Calculated properties

At the HISS level, a Te dopant on an O site in monoclinic HfO2 (P2_1/c) (on the O site with 4 Hf neighbours at a mean 2.20 Å, net spin 1 μB at charge +5 and 0 μB at charge +4, in a metastable form at charge +5) (remark: it has rearranged away from the named sites; one charge is never the lowest (negative U); an unsure charge correction; such values missed their lab check) shows a vertical emission energy if radiative (electron capture at charge +5) of 4.22 eV and a vertical photoionization energy (electron release from charge +4) of 6.48 eV.